pristine (111) facet of Ni, ordered monolayer of the sulfonic acid C6H6O3S (R-SO3H → RSO3* + ½ H2, R = phenyl), 3.21 molecules per nm², 1 per cell by r2SCAN+rVV10 on rev-vdW-DF2 geometries (remark: not checked against measurements; uncertain by about 0.2 μB) => coating-induced spin moment change of the ferromagnetic slab 0.2 μB per molecule